Simulation summary

Compound; System; Theory; Remark; Result
clean Cu(111); "tricarbonyl(trimethylenemethane)ruthenium adsorbed on a full inhibitor layer of 1,3-dimethylimidazol-2-ylidene (bound by IMe → C5H7N2* + ½ H2; 3.4 per nm²), 1.48 nm² cell"; r²SCAN+rVV10; -; "shortest oxygen–hydrogen distance, from the molecule to an inhibitor 2.38 Å; vertical position of the precursor's Ru atom relative to the topmost non-hydrogen atom of the unperturbed layer, positive above 2.4 Å; net QTAIM (Bader) charge of the adsorbed species -0.08 e"
NH2/NH-terminated amorphous Si3N4 (4.3 NH2/nm², 4.3 NH/nm²); "Mo(CO)6 adsorbed on a full inhibitor layer of benzotriazole (bound by benzotriazole + NH2* → C6H4N3* + NH3; 3.4 per nm²), 1.16 nm² cell"; r²SCAN+rVV10; "one patch of a glass that a learned potential made; the slab has a lower form"; "shortest oxygen–hydrogen distance, from the molecule to an inhibitor 2.50 Å; vertical position of the precursor's Mo atom relative to the topmost non-hydrogen atom of the unperturbed layer, positive above 1.2 Å; net QTAIM (Bader) charge of the adsorbed species -0.05 e"